Within PET-OMat-S (machine-learned potential), TaCrW<sub>2</sub>C<sub>3</sub> (R3m, #160) (remark: without LO-TO splitting) is found to have a maximum zone-center phonon frequency (no LO-TO splitting) of 682 cm^-1. Within DFT-PBEsol, Ti<sub>2</sub>Al<sub>2</sub>WRu<sub>3</sub> (P4mm, #99) (remark: without LO-TO splitting) is found to have a maximum zone-center phonon frequency (no LO-TO splitting) of 372 cm^-1. Within DFT (r2SCAN), MnFe3PdPt5 (Pmm2) (remark: not the ground state; without LO-TO splitting) is found to have a maximum zone-center phonon frequency (no LO-TO splitting) of 242 cm^-1. Within SevenNet-0 (machine-learned potential), Mo3Ni2AgAl15 (Cm) (remark: without LO-TO splitting) is found to have a maximum zone-center phonon frequency (no LO-TO splitting) of 380 cm^-1.